A (001) thin film of MgCu$_{4}$P$_{2}$ (about 9 Å thick (on the ordered crystal's own axes), with Hg for the outermost Mg) was studied in LDA, where its work function Φ equals 5.02 eV. Within r2SCAN, Pt$_{4}$Se$_{3}$S (space group P$\bar{1}$, No. 2) is found to have an enthalpy of formation of -0.41 eV/atom. Within PBEsol, Mg$_{3}$Rh$_{2}$NiIn$_{3}$ (space group P$\bar{6}$2m, No. 189) is found to have an isotropic shear modulus μ (Hill approximation) of 38.01 GPa, a VRH-averaged elastic modulus E of 101.0 GPa, an elastic stiffness constant C$_{11}$ of 167.4 GPa, an elastic stiffness constant C$_{12}$ of 88.06 GPa, an elastic stiffness constant C$_{13}$ of 74.60 GPa and an elastic stiffness constant C$_{33}$ of 108.5 GPa. Within SOGGA, K$_{2}$CuSb (space group Cmcm, No. 63) is found to have a V/N of 31.2 Å³/atom. Measurements on undoped Hf3N4 (cubic (c-Hf3N4), I-43d) find a band gap of 1.8 eV. Li substituting for Hf in cubic Hf3N4 (space group I-43d) (1 in 12) was studied in HSE06, where its calculated largest gap near E$_{F}$ equals 2.070 eV and its calculated occupied-unoccupied gap equals 0.000 eV. Within r2SCAN, the neutral titanium vacancy ($\mathrm{V_{Ti}}$) (7-fold site) in Ti$_{5}$Sn$_{4}$ (space group P6$_{3}$/mcm, No. 193) (36-atom cell, Ti-rich) is found to have a defect formation energy of 1.37 eV. An iodine-on-tellurium substitution ($\mathrm{I_{Te}}$) in Pb$_{2}$SnSe$_{2}$Te (space group P$\bar{3}$m1, No. 164) (1 in 4) was studied in LDA (remark: doubtful: it includes the strain energy of another functional's geometry), where its substitutional energy equals -0.32 eV. The neutral magnesium vacancy ($\mathrm{V_{Mg}}$) in Ba$_{2}$SrMgO (space group P4/mmm, No. 123) (30-atom cell) was studied in PBEsol, where its density of electronic states g(E) within roughly 0.4 eV on either side of the Fermi level equals 0.815 states/eV per atom. A (10$\bar{1}$0) slab of Hf$_{3}$IrAu$_{2}$Al$_{3}$ (space group P$\bar{6}$2m, No. 189) (17.3 Å film) was studied in r2SCAN, where its work function Φ equals 3.65 eV. YAsO (space group Imm2, No. 44) was studied in PBEsol, where its enthalpy of formation equals -2.39 eV/atom. TiVC2 (space group P63/mmc) was studied in SevenNet-l3i5 (machine-learned potential) (remark: without LO-TO splitting), where its ω$_{max}$(Γ) equals 676 cm-1. W$_{4}$STe$_{7}$ (space group Pm, No. 6) was studied in HSE06, where its calculated largest gap near E$_{F}$ equals 1.022 eV and its calculated occupied-unoccupied gap equals 1.022 eV.